## α-LiNbWO6
r²SCAN results
heat of formation: -2.58 eV per atom